Computed values

Crystal; Space group; Functional; Mean density of states in a window of roughly ±0.2 eV centred on EF [states/eV per atom]; Modulus of rigidity (Hill average) [GPa]; E_VRH [GPa]; C11 [GPa]; C12 [GPa]; C13 [GPa]
Ir3Zn4 intermetallic; R-3m; hybrid DFT (HSE06); 0.430; 49.48; 135.4; 264.3; 151.8; 113.5